Computed values

Ba2CaSn2 in C2/m; DFT-r2SCAN; states at the Fermi level per eV per atom of its element (Ba 5d): 0.071; states at the Fermi level per eV per atom of its element (Ca 3d): 0.046; states at the Fermi level per eV per atom of its element (Sn 5s): 0.004; states at the Fermi level per eV per atom of its element (Sn 5p): 0.083
La4Sn2Bi in I-42d; DFT-r2SCAN; volume: 34.2 Å³ per atom
C6H10N2O4 in Ibam; r2SCAN + SOC; valence spin splitting: 0.00 meV; valence spin splitting coefficient α: 0.00 eV Å; conduction spin splitting: 0.00 meV; conduction spin splitting coefficient α: 0.00 eV Å
CaZrWO6 in P-31c; DFT-r2SCAN; quadrupole coupling size (O): 0.759 MHz; highest NQR line (O): 0.226 MHz